Simulation summary

formula, system, functional, remark, "change in transition-state energy from the clean surface, with both energies relative to the gas [eV]"
reaction Sc(Me-amd)Cp2* → ScCp2* + Me-amd* on Al/Sc-terminated Al3Sc(111) precovered with 6.9 CH3 per nm², "2.03 nm² cell, Me-amd: N,N'-dimethylacetamidinate", optB88-vdW//rev-vdW-DF2, "the same calculation in rev-vdW-DF2 missed its lab check on clean surfaces' barriers; the layer rearranges into a higher form than its reference, and a lower one may exist; DFT didn't follow the whole path; it binds differently on the clean surface; the clean surface's value is doubtful", 2.93
reaction HCOOH* → HCO* + OH* on Ir(211) precovered with 1.6 (MeCp) per nm², 1.82 nm² of surface per periodic cell, RPBE//rev-vdW-DF2, the clean surface's cell may differ in width, -0.01
the reaction N2H4* → 2 NH2* on Ru(10-15) precovered with 0.6 cymene per nm², "1.69 nm² cell, cymene: p-cymene", optB88-vdW//rev-vdW-DF2, the same calculation in rev-vdW-DF2 missed its lab check on clean surfaces' barriers; the search may have missed a lower arrangement of the layer; the clean surface's cell may differ in width, 0.27
reaction NiCp2* → Ni(Cp)* + (Cp)* on Ni/Si-terminated NiSi(111) precovered with 3.9 I per nm², 1.54 nm² of surface per periodic cell, rev-vdW-DF2, "this method missed its lab check on clean surfaces' barriers; the layer rearranges into a higher form than its reference, and a lower one may exist; DFT didn't follow the whole path; the clean surface's value is doubtful", 0.30
the reaction HCOOH* → HCOO* + H* on Rh(211) precovered with 1.7 (Cp) per nm², 1.78 nm² cell, RPBE//rev-vdW-DF2, the search may have missed a lower arrangement of the layer; the clean surface's cell may differ in width, -0.02
HCOOH* → HCOO* + H* on Mo(110) precovered with 2.9 (CH3)3CN/nm², 1.75 nm² of surface per periodic cell, rev-vdW-DF2, this method missed its lab check on clean surfaces' barriers; the clean surface's cell may differ in width, 0.21
dissociation of SiCl4* into SiCl3* and Cl* on the Si-terminated Mo3Si(110) surface precovered with 5.9 Si atoms/nm², 1.35 nm² of surface per periodic cell, rev-vdW-DF2, this method missed its lab check on clean surfaces' barriers; the clean surface's value is doubtful; it binds differently on the clean surface, 0.86
the reaction Ru(tmm)(CO)3* → Ru(CH2C(CH)CH2)(CO)3* + H* on Al-terminated RuAl(100) precovered with 14.9 Al per nm², "1.61 nm² cell, tmm: trimethylenemethane", r²SCAN+rVV10//rev-vdW-DF2, "the same calculation in rev-vdW-DF2 missed its lab check on clean surfaces' barriers; the surface itself rearranges; the layer is metastable; a lower path, on which other bonds change too, may exist; it binds differently on the clean surface", 0.04
bond scission in Ni(CH2CHCH2)2* to give Ni(CH2CHCH2)* and CH2CHCH2* on Si-terminated NiSi2(111) with a pre-existing Ni adlayer of 15.6 atoms per nm², 1.15 nm² of surface per periodic cell, optB88-vdW//rev-vdW-DF2, the same calculation in rev-vdW-DF2 missed its lab check on clean surfaces' barriers; an earlier saddle may be higher; it binds differently on the clean surface; the top lies below the separated reactants or products, 0.46
dissociation of adsorbed Ni(CH2CHCH2)2 into Ni(CH2CHCH2)(CH2CCH2)* and H* on Ni-terminated δ-Ni2Si(100) (lattice parameters b < a < c) bearing 13.4 Si atoms per nm², 1.05 nm² of surface per periodic cell, r²SCAN+rVV10//rev-vdW-DF2, "the same calculation in rev-vdW-DF2 missed its lab check on clean surfaces' barriers; the barrier may be far too high, as the path may not begin at the reactant's lowest pose; the surface itself rearranges; the clean surface was searched harder than the layer; DFT didn't follow the whole path; it binds differently on the clean surface", 0.82
"surface AlH(CH3)2 splitting into AlH(CH3) and CH3, all adsorbed, on Al/Ni-terminated NiAl(110) precovered with 2.4 C5H5 (Cp) per nm²", 1.64 nm² of surface per periodic cell, RPBE//rev-vdW-DF2, the search may have missed a lower arrangement of the layer; the clean surface's cell may differ in width, 0.64
reaction Pt(CH3)3(Cp)* → Pt(cyclo[CCHCHCHCH])(CH3)3* + H* on Si-terminated PtSi(011) (axes b < a < c) precovered with 17.7 Pt per nm², 1.58 nm² of surface per periodic cell, r²SCAN+rVV10//rev-vdW-DF2, the same calculation in rev-vdW-DF2 missed its lab check on clean surfaces' barriers; the surface itself rearranges; the clean surface was searched harder than the layer; it binds differently on the clean surface, -0.75